Simulation summary

| crystal | case | functional | remark | result |
|---|---|---|---|---|
| bare W(110) | reaction Hf(NMe2)4 → Hf(NMe2)3* + NMe2* (Hf(NMe2)4 = tetrakis(dimethylamido)hafnium) at a full inhibitor layer of butylsilane (bound by SiH3(nBu) → SiC4H11* + ½ H2; 4.7 per nm²), 1.48 nm² cell, gas at 10 Pa | transition-state theory on rev-vdW-DF2//r2SCAN+rVV10 | not checked against measurements; from a constrained structure, not a true saddle; with estimated vibrations | base-10 logarithm of the unimolecular rate constant from the adsorbed state in s⁻¹ at 250 °C -49.9 |
| (-111) facet of monoclinic HfO2 bearing 2.3 terminal and 6.9 bridging chlorine atoms per square nanometer | reaction Cl* + Hf(NEtMe)4 → NEtMe* + HfCl(NEtMe)3 (Hf(NEtMe)4 = tetrakis(ethylmethylamido)hafnium), supercell area 1.31 nm², p_gas = 10 Pa | transition-state theory on optB88-vdW//r2SCAN+rVV10 | r2SCAN+rVV10 missed its lab check on sticking probabilities; includes the strain of a crowded layer | log10 of the net rate per site in s⁻¹ at 150 °C, ignoring competing reactions -12.4; log10 of the net rate per site in s⁻¹ at 250 °C, ignoring competing reactions -11.1; log10 of the net rate per site in s⁻¹ at 350 °C, ignoring competing reactions -10.3; log10 of the net rate per site in s⁻¹ at 450 °C, ignoring competing reactions -9.6 |
| bare TiN(100) | reaction [C7H8N]* + Ru(tmm)(CO)3 → [C7H8N]Ru(tmm)(CO)2* + CO (Ru(tmm)(CO)3 = tricarbonyl(trimethylenemethane)ruthenium) at a full inhibitor layer of p-toluidine (bound by toluidine → C7H8N* + ½ H2; 5.6 per nm²), less one molecule per cell,, 1.78 nm² cell | rev-vdW-DF2//r2SCAN+rVV10 | not checked against measurements; from a constrained structure, not a true saddle | transition-state energy referenced to the reactants at infinite separation 8.92 eV |
| a-SiO2 surface covered with fluorine at 4.1 atoms/nm² | reaction RuCp2 → Ru(C5H5)* + C5H5* (opening one of the surface's Si-O bonds; RuCp2 = bis(cyclopentadienyl)ruthenium), supercell area 1.45 nm², p_gas = 10 Pa | transition-state theory on HSE06-D3(BJ)//r2SCAN+rVV10 | r2SCAN+rVV10 missed its lab check on sticking probabilities; one patch of a glass that a learned potential made; the slab has a lower form | Arrhenius activation energy of the reaction from the adsorbed state at 250 °C 3.48 eV; base-10 logarithm of the unimolecular rate constant from the adsorbed state in s⁻¹ at 250 °C -21.0; log10 kr (reverse reaction, kr in s⁻¹) at 250 °C 11.2; log10 of the site-normalized forward reaction rate in s⁻¹ at 250 °C, treating the reaction as irreversible -27.1 |
| bare Ru(0001) | reaction HfCl4 → HfCl3* + Cl* at a full inhibitor layer of 1-hexene (bound by BuCHCH2 → C6H11* + ½ H2; 4.4 per nm²), less one molecule per cell,, 1.57 nm² cell, gas at 10 Pa | transition-state theory on r2SCAN+rVV10 | not checked against measurements; from a constrained structure, not a true saddle; the inhibitors move aside, over an unknown barrier; the top may be a constrained point on the way into the layer; with estimated vibrations | Arrhenius activation energy of the reaction from the adsorbed state at 250 °C 0.51 eV; log10 of the prefactor of the reaction from the adsorbed state in s⁻¹ at 250 °C 12.4; base-10 logarithm of the unimolecular rate constant from the adsorbed state in s⁻¹ at 250 °C 7.5; log10 kr (reverse reaction, kr in s⁻¹) at 250 °C 1.9; log10 of the site-normalized forward reaction rate in s⁻¹ at 250 °C, treating the reaction as irreversible 1.1 |